DFT results

Task: estimate the PBEsol result for Mo₅Pt₄ (I4/mmm).
Answer: density of states within about 0.2 eV of the Fermi level 0.790 states/eV per atom, shear modulus (Hill average) 122.9 GPa, Young's modulus (Hill average) 322.8 GPa, elastic constant C11 472.6 GPa, elastic constant C12 136.4 GPa and elastic constant C13 244.9 GPa